Computed values

Crystal; Symmetry; Method; Result
BaPd3As2; C2/m, monoclinic; r2SCAN; "EFG tensor eigenvalue V_zz for Ba -5.59 ×10²¹ V/m²; Ba quadrupolar asymmetry parameter η_Q 0.17; Ba quadrupolar coupling constant C_Q (absolute value) 31.9 MHz; highest nuclear quadrupole resonance frequency of barium 16.0 MHz"
Si; Pbam, orthorhombic; r2SCAN; ΔE(VB1–VB2) 0.00 eV
C14H15ClN2OPd; P-1; r2SCAN+rVV10; atomic volume 10.1 Å3/atom
Er3Cu4Sn4; C2/m; r2SCAN; "shortest Cu–Sn bond length 2.59 Å; d_NN(Cu–Cu) 2.61 Å; shortest Er–Sn bond length 3.01 Å; shortest Er–Cu bond length 3.03 Å"
CuS2F; C2221, orthorhombic; r2SCAN+rVV10; "Drude plasma energy ħΩ_p 2.09 eV; root-mean-square Fermi velocity 4.71 ×10⁵ m/s; electrical resistivity times electron MFP 54.4 ×10⁻¹⁶ Ω m²; minimum plasma frequency 1.62 eV; largest principal value of ω_p 2.52 eV; resistivity–mean free path product along the best axis 38.8 ×10⁻¹⁶ Ω m²"
V3O4F2; P-1, triclinic; HSE06; theoretical lowest direct bandgap 1.82 eV
CaAc2VO6; P21/c, monoclinic; r2SCAN+U; atomic volume 14.0 Å3/atom
PuRuB4; Pbam, orthorhombic; r2SCAN; "d_NN(B–B) 1.73 Å; shortest Ru–B bond length 2.27 Å; shortest Pu–B bond length 2.64 Å"
Au5InTe; P4/mmm, tetragonal; r2SCAN; "EFG tensor eigenvalue V_zz for Te 41.3 ×10²¹ V/m²; Te quadrupolar asymmetry parameter η_Q 0.00"
Hf3NiAl3Ge2; P-62m, hexagonal; r2SCAN; bulk modulus 138 GPa
Hf3NiAl2C; Fd-3m, cubic; r2SCAN; "Drude plasma energy ħΩ_p 1.54 eV; root-mean-square Fermi velocity 1.66 ×10⁵ m/s; electrical resistivity times electron MFP 40.5 ×10⁻¹⁶ Ω m²"
Pd2ScF8; C2/m, monoclinic; HSE06; theoretical bandgap energy 0.00 eV